{"compound": "amorphous HfO2 layer between (001)-oriented TiN electrodes", "system": "Hf atom (bonded to 7 O at 2.05 to 2.81 Å and 1 N at 2.82 Å; bonded to the added O; 2.8 Å into the amorphous HfO2 from the electrode's outer plane) at interstitial O (1.7 Å into the amorphous HfO2 from the electrode's outer plane) in a stack", "method": "r2SCAN ΔSCF", "remark": "atoms' shifts narrowly missed their lab check; one small model of the interface; the stack has a lower, rebuilt form; includes a wider rearrangement of the stack; atoms move off their sites; a final state screened by an electron from the metal, up to 1 eV under the poorly screened one; the oxide's binding energies are probably too high", "Fermi-referenced Hf 4f binding energy of the solid minus the vacuum-referenced value for HfF4 gas [eV]": -7.99}
{"compound": "HfHCl⁻ + H dissociation channel of electron attachment to an isolated HfH2Cl molecule", "method": "PBE0-D3(BJ)//ωB97X-D3(BJ)", "remark": "not checked against measurements", "thermochemical threshold Eth(0 K) [eV]": 2.19}
{"compound": "clean TiSi2(001) with the C54 structure", "system": "reaction H2 → H* + H*, 1.57 nm² periodic slab model", "method": "RPBE//r2SCAN+rVV10", "remark": "not checked against measurements; the slab has a lower form", "ΔE, separated reactants → adsorbed products [eV]": -0.18}
{"compound": "ZrHfO4", "space_group": "Pc, monoclinic", "system": "missing O atom, polar orthorhombic phase, Hf and Zr in alternate (001) planes, charge +2, on the O site with 2 Hf at 2.04 to 2.14 Å and 1 Zr at 2.17 Å, atom: Hf with 6 O at 2.04 to 2.17 Å, 2.3 Å from the defect", "method": "PBEsol ΔSCF on r2SCAN geometries", "remark": "such values missed their lab check, which had only other elements; the frozen core may make Hf's shifts 10 to 20% too large", "Hf 4f binding energy shift with respect to the pristine bulk [eV]": 0.46}
{"compound": "Al3V", "space_group": "I4/mmm", "system": "Al vacancy, the 4d Al site, D022 structure", "method": "RPBE + defect scattering theory", "remark": "not checked against measurements; only the initial slope, as a whole at.% may add far less; may not be converged with the cell's size", "Δρ0,avg/c in the dilute limit [μΩ cm per at.%]": 144}
{"compound": "gaseous Mg(iPr-amd)", "system": "name: (N,N'-diisopropylacetamidinato)magnesium", "method": "ωB97X-D3(BJ)", "Mg Hirshfeld charge [e]": 0.26, "Hirshfeld charge on the N,N'-diisopropylacetamidinato ligand [e]": -0.26, "Hirshfeld spin population on the Mg atom": 0.90, "Hirshfeld spin population on the N,N'-diisopropylacetamidinato ligand": 0.10}
{"compound": "amorphous Al2O3 surface bearing 7.2 OH groups per nm²", "system": "reaction O-H* + MoCl5 → O-MoCl4* + HCl at a full inhibitor layer of CF3C2H4SH (bound by CF3C2H4SH + OH* → C3H4SF3* + H2O; 2.7 per nm²), 1.11 nm² periodic slab model", "method": "rev-vdW-DF2//r2SCAN+rVV10", "remark": "not checked against measurements; an unconfirmed saddle; one patch of a glass that a learned potential made; other bonds change too; the slab has a lower form", "transition-state energy referenced to the reactants at infinite separation [eV]": 0.24, "ΔE‡ (from the adsorbed state) [eV]": 1.92, "ETS(inhibited) − ETS(uninhibited), each at its best site [eV]": 1.26}
{"compound": "gaseous CH3CH(OH)CH2NCH2", "system": "10 Pa in 100 Pa N2", "method": "unimolecular rate theory on PBE0-D3(BJ)", "remark": "the same calculation in ωB97M-V missed its lab check on main-group rates; faster routes may be missing", "common logarithm of the upper bound to the total one-step unimolecular thermal decomposition rate in s⁻¹ at 100 °C": -21.0, "common logarithm of the upper bound to the total one-step unimolecular thermal decomposition rate in s⁻¹ at 200 °C": -12.4, "common logarithm of the upper bound to the total one-step unimolecular thermal decomposition rate in s⁻¹ at 300 °C": -6.7, "common logarithm of the upper bound to the total one-step unimolecular thermal decomposition rate in s⁻¹ at 400 °C": -2.7, "temperature where the upper bound to the summed rate of one-step unimolecular decomposition pathways equals 0.01 s⁻¹ [°C]": 420}
{"compound": "quartz (SiO2)", "space_group": "P3221, trigonal", "system": "pair made of Ge at the Si position and N at the O position, charge 0, C1 symmetry, local vibrational mode: the only one, an asymmetric Si-N-Ge stretch, in a phonon gap", "method": "RPBE at r2SCAN's lattice", "remark": "its lab check passed, but had no case like this", "vibrational frequency in the harmonic approximation [1/cm]": 939}
{"compound": "diamond-cubic Ge", "system": "substitutional N atom, lowest-energy structure taken separately for each charge", "method": "HSE06", "one third of the trace of the isotropic elastic dipole tensor, Tr(P)/3, in the 0 charge state (positive if the defect expands the lattice) [eV]": -10.5}
{"compound": "amorphous Ga-Zn oxide (Ga:Zn = 1:5)", "system": "Zn atom (bonded to 4 O at 1.92 to 2.04 Å), defect-free, quenched sample 1", "method": "r2SCAN with semicore states", "remark": "such values missed their lab check; a learned potential made the glass", "⁶⁷Zn quadrupolar coupling constant C_Q [MHz]": 18.7}
{"compound": "the reaction H2O* → OH* + H* on Rh(111) precovered with 7.9 O per nm²", "system": "1.01 nm² cell", "method": "optB88-vdW//rev-vdW-DF2", "remark": "the same calculation in rev-vdW-DF2 missed its lab check on clean surfaces' barriers; the barrier may be too high, as the path starts above the reactants' lowest state; the layer rearranges into a higher form than its reference, and a lower one may exist; the search may have missed a lower arrangement of the layer", "TS energy vs. gas-phase reactant [eV]": 1.64, "coverage-induced shift of the transition-state energy from its clean-surface value, both relative to the gas phase [eV]": 1.20}
{"compound": "lone Ni atom on a substrate-free pristine 1T-HfSe2 single layer", "system": "adatom binding site, substrate supercell of 48 atoms", "method": "r2SCAN+rVV10", "HOMO energy relative to the vacuum level on the atom's side [eV]": -5.62, "E_LUMO − E_vac (atom side) [eV]": -4.95}
{"compound": "gas-phase DEA pathway of Co(CO)2(NO)(N2) with Co(CO)2(NO)⁻ as the ionic fragment and N2 as the neutral fragment", "method": "ωB97M-V//ωB97X-D3(BJ)", "remark": "not checked against measurements; spin-contaminated", "thermochemical threshold Eth(0 K) [eV]": -1.10}
{"compound": "gas-phase EI fragmentation pathway SnH2F + e⁻ → SnHF + H⁺ + 2e⁻", "method": "CCSD(T)//ωB97X-D3(BJ)", "remark": "not checked against measurements", "thermochemical threshold Eth(0 K) [eV]": 15.10}
{"compound": "low-density non-crystalline InGaZnO4 (mass density 5.53 g/cm³)", "system": "O atom (neighbours Ga at 1.85 Å (which has 4 O), Zn at 1.87 Å (3 O), Zn at 1.97 Å (4 O)), no defects, quench #3, broadening = 1 eV, energy calibrated to expt. ZnO peak", "method": "r2SCAN with half a core hole", "remark": "such values missed their lab check; a learned potential made the glass", "oxygen K-edge XAS onset (0.25 Mb cross-section threshold) [eV]": 532.26, "center of mass of the O K-edge XAS spectrum between 528 and 548 eV [eV]": 538.99, "O K-edge XAS peak position (1st of 3 peaks) [eV]": 534.7, "energy of the 2nd of 3 maxima in the oxygen K-edge X-ray absorption spectrum [eV]": 538.1, "energy of the 3rd of 3 absorption maxima at the oxygen K edge [eV]": 542.8}
{"compound": "TlS", "space_group": "R-3m, rhombohedral", "method": "r2SCAN + Boltzmann transport with electron-phonon scattering", "remark": "this method missed its lab check on Hall coefficients for a constant mean free path; without dispersion, so weakly bound layers or chains may lie too far apart; its Fermi surface is small, so slight doping could change this greatly; it has a gap, or nearly one, in some functional, so may be no metal; so anisotropic that a polycrystal's value can lie far from the mean", "normal Hall coefficient at 295 K (low field along a, negative for n-type conduction) [×10⁻¹⁰ m³/C]": -544, "ordinary Hall coefficient R0 in the low-field limit (T = 295 K, H ∥ c, negative for electrons) [×10⁻¹⁰ m³/C]": -698, "ordinary RH at 295 K (low-field limit, directional average, negative if electron-like) [×10⁻¹⁰ m³/C]": -595, "lattice-scattering-limited Hall mobility at 295 K based on averages over directions [cm²/(V s)]": 200}
{"compound": "amorphous oxide with a metal composition of In:Ga:Zn = 2:1:1", "system": "Zn atom (bonded to 3 O at 1.87 to 2.03 Å), defect-free, melt-quenched sample 2", "method": "LAK on r2SCAN geometries", "remark": "such values missed their lab check; a learned potential made the glass", "⁶⁷Zn quadrupolar coupling constant C_Q [MHz]": 48.2}
{"compound": "first transition state in the aqueous cleavage of the Si-O bond of SiH3-OH by HF", "system": "3 further explicit waters, etchant at 1 mol/L, associative path; at this point: Si-F forms and 2 H transfers", "method": "ωB97M-V/SMD//B3LYP-D4", "Wiberg bond index of the Si–O bond to the leaving group": 0.54, "IAO charge on the central Si atom [e]": 1.04, "leaving-oxygen IAO charge [e]": -0.93, "Wiberg bond index (WBI) for the incipient Si–F bond": 0.33}
{"compound": "amorphous In-Ga-Zn oxide (In:Ga:Zn = 4:1:1)", "system": "O atom (bonded to 3 In and 1 Ga; 3.85 Å from the defect) at interstitial H (charge -1; as a hydroxyl; nearest metals Zn at 2.3 Å, Ga at 2.5 Å, In at 2.5 Å, Zn at 2.7 Å and Ga at 2.8 Å)", "method": "HSE06 on r2SCAN geometries", "remark": "such values missed their lab check; a learned potential made the glass; it may ionize in a larger cell; metals trap two of the electrons, and in HSE06 such forms are almost never as stable as charge +1", "NQCC C_Q for ¹⁷O [MHz]": 1.98}
{"compound": "W (110), bare", "system": "reaction [S]* + HfCpCl3 → Cl* + [S]Hf(C5H5)Cl2* (HfCpCl3 = trichloro(cyclopentadienyl)hafnium) at a full inhibitor layer of butanethiol (bound by BuSH → C4H9* + S* + ½ H2; 2.7 per nm²), 1.48 nm² periodic slab model", "method": "rev-vdW-DF2//r2SCAN+rVV10", "remark": "not checked against measurements; an unconfirmed saddle; the top may be a constrained point on the way into the layer", "transition-state energy referenced to the reactants at infinite separation [eV]": 0.10, "ΔE‡ (from the adsorbed state) [eV]": 0.78}
{"compound": "silicon (100) surface in the 2×1 reconstruction with one fluorine atom at each end of every dimer", "system": "etch step (*Si)2(*SiF)SiF + MeOH(g) → (*Si)2(*SiF)Si(OCH3) + HF(g) (MeOH replacing F), lateral cell size: 1.18 nm²", "method": "HSE06-D3(BJ)//r2SCAN+rVV10", "remark": "its k-points omit Γ, so the gap may be too wide", "E_LUMO − E_vac of the slab (after the step, any gaseous product desorbed) [eV]": -4.75}
{"compound": "substitutional O at a site 4.6 Å below the Ru(10-10) surface", "system": "relaxed O position: off-site", "method": "RPBE on rescaled rev-vdW-DF2 geometries", "remark": "the same calculation in rev-vdW-DF2 missed its lab check on pure metals", "reaction energy for substituting O for Ru, consuming H2O(g) and releasing H2(g) and Ru(s) [eV]": 4.00}
{"compound": "NH/NiSi2(111) adlayer system with Si termination", "system": "periodic surface cell of 1.15 square nanometres", "method": "optB88-vdW//rev-vdW-DF2", "remark": "not checked against measurements; the surface itself rearranges; lies above a mixture of thinner and denser layers in rev-vdW-DF2", "mean energy of formation per adsorbate from NH3(g) and H2(g) at 5.2 per nm² [eV]": 0.00, "mean energy of formation per adsorbate from NH3(g) and H2(g) at 7.8 per nm² [eV]": -0.02}